DFT results

PBEsol gives substitutional Cl on the O site (1-fold site) in a sheet of CuSO4 (substitution level 1/16) (remark: not the ground state; doubtful) a WF of 6.40 eV.
r2SCAN predicts that the (010) surface of NbHf2Sc3N6 (C2/m) (9.4 Å thin film) has a WF of 2.89 eV.
PBEsol gives a film, in (111) orientation, of CmPd3 (around 7 Å in thickness) (remark: not the ground state) a WF of 4.09 eV.
LDA gives the (100) surface of BiSn2Ga2 (P4/mbm) (4.3 Å thin film) (remark: doubtful) a WF of 4.48 eV.
PBEsol predicts that the (110) surface of Sr4Mg3Ag (P4/mmm) (14.3 Å film) has a WF of 2.85 eV.
rev-vdW-DF2 gives the (001) surface of InZnSr3 (Cmcm) (8.5 Å thin film) a WF of 3.05 eV.
r2SCAN gives a (001) film of Ni5GeAs2 (about 11 Å thick (on the ordered crystal's own axes), with Sb for the outermost As) a WF of 4.68 eV.
r2SCAN gives the (110) surface of PtRu (P4/nmm) (3.8 Å thin film) a WF of 5.38 eV.
r²SCAN+rVV10 gives the (001) surface of FeHfGe (P4/nmm) (12.4 Å thin film) a WF of 3.65 eV.
MS-B86bl gives a film, in (11-20) orientation, of AlGa2Ni2 (thickness: approx. 8 Å, indexing: ordered cell) a WF of 4.64 eV.
r2SCAN predicts that the (110) surface of Al5NiPt2Ru2 (P4/mmm) (4.3 Å thin film) has a WF of 4.90 eV.
PBEsol predicts that the (100) surface of CoIr2 (C2/m) (18.6 Å thin film) has a WF of 5.27 eV.
r2SCAN gives the (110) surface of InZnZr2 (P4/mmm) (6.4 Å thin film) a WF of 3.71 eV.
HSE06 gives the (100) surface of NiIrBaSi2 (I-4m2) (4.0 Å thin film) a WF of 4.24 eV.
r2SCAN gives the (100) surface of D022 Al3Nb (3.8 Å thin film) a WF of 4.22 eV.
HSE06 predicts that the (0001) surface of In3ZnAg3 (P63/mmc) (8.9 Å thin film) has a WF of 4.12 eV.